First-principles data

- LaAl in Cmcm, No. 63: PBE ΔEf -0.4 eV per atom
- Tl2Mg2Te3 in R-3m, No. 166: r2SCAN+rVV10 ΔEf -0.7 eV per atom
- ordered W0.5Mo0.5O3 in P-1, No. 2: r2SCAN+rVV10 ΔEf -2.2 eV per atom
- CaRuSi in P4/nmm, No. 129: r2SCAN+rVV10 ΔEf -0.7 eV per atom
- Ni3Bi2As2 in P-3m1, No. 164: r2SCAN ΔEf -0.2 eV per atom
- HgGa3Te2 in P3m1, No. 156: r2SCAN+rVV10 ΔEf -0.1 eV per atom
- Th4Ni4Sn4H in R3m, No. 160, spin-paired calculation: r2SCAN ΔEf -0.7 eV per atom
- LiLuO2 in I41/amd: r2SCAN ΔEf -3.2 eV per atom
- Li3Bi5I12 in R3, No. 146: r2SCAN ΔEf -0.7 eV per atom
- PbZn2TiO6 in R3, No. 146: r2SCAN+rVV10 ΔEf -1.9 eV per atom
- Na4SnS4 in P-421c, No. 114: r2SCAN ΔEf -1.1 eV per atom
- Sr2PtAu in Fm-3m, No. 225: r2SCAN ΔEf -0.8 eV per atom